Computed values

Q: What does r2SCAN give for the (110) surface of Mg2AuAg intermetallic (Fm-3m) (9.2 Å thin film)?
A: The average nearest-neighbour interatomic distance is 2.783 angstrom, the vertical distance between the film's topmost and bottommost nuclei is 7.012 angstrom and the closest atom–atom distance is 2.718 angstrom.

Task: estimate the PBEsol result for the (10-10) surface of Mn2Fe3Al4 intermetallic (P-3m1) (10.6 Å thin film).
Answer: average nearest-neighbour interatomic distance 2.380 angstrom, vertical distance between the film's topmost and bottommost nuclei 9.488 angstrom and closest atom–atom distance 2.246 angstrom

Task: estimate the HSE06+D3 result for a 2D sheet of ordered In0.5Ga0.5Se (C2/m) (1 monolayer).
Answer: average nearest-neighbour interatomic distance 2.513 angstrom, thickness excluding van der Waals radii 5.257 angstrom, a 3.889 angstrom and cell length b 6.768 angstrom

Task: estimate the PBEsol result for the (11-20) surface of NiPt intermetallic (P3m1) (8.0 Å thin film).
Answer: average nearest-neighbour interatomic distance 2.465 angstrom, vertical distance between the film's topmost and bottommost nuclei 6.716 angstrom and closest atom–atom distance 2.333 angstrom

Q: What does r2SCAN give for the (001) surface of filled β-Mn-type Mo3Pd2N (6.8 Å thin film)?
A: The average nearest-neighbour interatomic distance is 2.217 angstrom, the vertical distance between the film's topmost and bottommost nuclei is 6.141 angstrom and the closest atom–atom distance is 1.922 angstrom.

Task: estimate the PBEsol result for the (11-20) surface of RuNi2Cu (P-6m2) (6.4 Å film).
Answer: average nearest-neighbour interatomic distance 2.427 angstrom, vertical distance between the film's topmost and bottommost nuclei 4.978 angstrom and closest atom–atom distance 2.389 angstrom

Task: estimate the r2SCAN result for the (001) surface of ordered Hf0.5Zr0.5N (Pmmn) (16.3 Å thin film).
Answer: average nearest-neighbour interatomic distance 2.251 angstrom, vertical distance between the film's topmost and bottommost nuclei 15.10 angstrom and closest atom–atom distance 2.205 angstrom

Q: What does PBEsol give for the (100) surface of zirconium iron silicide ZrFe4Si2 (P4_2/mnm) (3.4 Å thin film)?
A: The average nearest-neighbour interatomic distance is 2.270 angstrom, the vertical distance between the film's topmost and bottommost nuclei is 2.700 angstrom and the closest atom–atom distance is 2.198 angstrom.

Task: estimate the r2SCAN result for the (010) surface of SrV2O6 (C2/m) (7.3 Å film).
Answer: average nearest-neighbour interatomic distance 1.773 angstrom, vertical distance between the film's topmost and bottommost nuclei 5.853 angstrom and closest atom–atom distance 1.643 angstrom

Q: What does PBEsol give for the (110) surface of MnCo3Al4 intermetallic (P4/mmm) (6.0 Å thin film)?
A: The average nearest-neighbour interatomic distance is 2.412 angstrom, the vertical distance between the film's topmost and bottommost nuclei is 4.207 angstrom and the closest atom–atom distance is 2.351 angstrom.

Task: estimate the PBEsol result for the (100) surface of WFeIr2 intermetallic (I4/mmm) (5.7 Å thin film).
Answer: average nearest-neighbour interatomic distance 2.610 angstrom, vertical distance between the film's topmost and bottommost nuclei 3.756 angstrom and closest atom–atom distance 2.584 angstrom

Q: What does r2SCAN give for the (11-20) surface of chromium nitride Cr3N (P6_322) (9.2 Å thin film)?
A: The average nearest-neighbour interatomic distance is 1.886 angstrom, the vertical distance between the film's topmost and bottommost nuclei is 8.120 angstrom and the closest atom–atom distance is 1.829 angstrom.

Q: What does r2SCAN give for the (111) surface of magnesium rhodium carbide Mg2Rh6C (Fm-3m) (4.5 Å thin film)?
A: The average nearest-neighbour interatomic distance is 2.175 angstrom, the vertical distance between the film's topmost and bottommost nuclei is 2.558 angstrom and the closest atom–atom distance is 2.000 angstrom.

Q: What does r2SCAN give for the (10-11) surface of Au6Cu7 intermetallic (R-3m) (8.4 Å thin film)?
A: The average nearest-neighbour interatomic distance is 2.546 angstrom, the vertical distance between the film's topmost and bottommost nuclei is 7.582 angstrom and the closest atom–atom distance is 2.449 angstrom.

Task: estimate the HSE06 result for the (10-10) surface of barium titanium vanadium oxide BaTiV2O8 (P-3m1) (14.3 Å thin film).
Answer: average nearest-neighbour interatomic distance 1.761 angstrom, vertical distance between the film's topmost and bottommost nuclei 13.27 angstrom and closest atom–atom distance 1.553 angstrom

Q: What does HSE06 give for the (010) surface of ordered Mg0.5Cd0.5S0.75Se0.25 (Cm) (4.1 Å thin film)?
A: The average nearest-neighbour interatomic distance is 2.409 angstrom, the vertical distance between the film's topmost and bottommost nuclei is 3.106 angstrom and the closest atom–atom distance is 2.365 angstrom.

Q: What does r2SCAN give for the (11-20) surface of IrPd2Sn4 (R-3m) (10.5 Å film)?
A: The average nearest-neighbour interatomic distance is 2.646 angstrom, the vertical distance between the film's topmost and bottommost nuclei is 8.907 angstrom and the closest atom–atom distance is 2.608 angstrom.

Task: estimate the r2SCAN result for the (100) surface of V2GeO6 (C2/m) (13.8 Å film).
Answer: average nearest-neighbour interatomic distance 1.827 angstrom, vertical distance between the film's topmost and bottommost nuclei 13.19 angstrom and closest atom–atom distance 1.788 angstrom

Q: What does r2SCAN give for the (11-20) surface of FeCoNi2 intermetallic (P-3m1) (7.4 Å thin film)?
A: The average nearest-neighbour interatomic distance is 2.393 angstrom, the vertical distance between the film's topmost and bottommost nuclei is 6.275 angstrom and the closest atom–atom distance is 2.318 angstrom.

Task: estimate the r2SCAN result for the (11-20) surface of indium tin antimonide InSnSb (P3m1) (4.3 Å thin film).
Answer: average nearest-neighbour interatomic distance 2.879 angstrom, vertical distance between the film's topmost and bottommost nuclei 2.643 angstrom and closest atom–atom distance 2.876 angstrom

Q: What does PBEsol give for a thin film exposing the (100) face of TiWCu intermetallic (~8 Å thick, indexed on the ordered crystal's axes, outermost Cu replaced by Pt)?
A: The average nearest-neighbour interatomic distance is 2.581 angstrom, the thickness excluding van der Waals radii is 6.176 angstrom and the distance from a substituent to the closest unsubstituted atom of the slab is 2.555 angstrom.

Task: estimate the r2SCAN result for the (010) surface of Ti6WAl5 intermetallic (Cmmm) (18.5 Å thin film).
Answer: average nearest-neighbour interatomic distance 2.750 angstrom, vertical distance between the film's topmost and bottommost nuclei 16.61 angstrom and closest atom–atom distance 2.686 angstrom

Q: What does r2SCAN give for the (11-20) surface of Ca2LaZn2Ga2 intermetallic (R-3m) (11.1 Å thin film) (remark: doubtful: the cells may differ in a second way, such as a distortion that only some of them made, so their differences needn't come from the stated change)?
A: The average nearest-neighbour interatomic distance is 2.740 angstrom, the vertical distance between the film's topmost and bottommost nuclei is 8.833 angstrom and the closest atom–atom distance is 2.444 angstrom.

Q: What does PBEsol give for the (001) surface of chromium palladium arsenide CrPdAs (Pnma) (15.1 Å thin film)?
A: The average nearest-neighbour interatomic distance is 2.459 angstrom, the vertical distance between the film's topmost and bottommost nuclei is 13.37 angstrom and the closest atom–atom distance is 2.404 angstrom.